* strontium rhodium platinum silicide Sr2RhPt3Si4 in P-4m2, La substitutional on Sr, substituted fraction x = 1/8: DFT (PBEsol) lattice constant a 4.186 Å, lattice constant c 10.08 Å, mean distance from the doped site to its 16 nearest neighbours 3.239 Å, change in volume per atom -0.020 %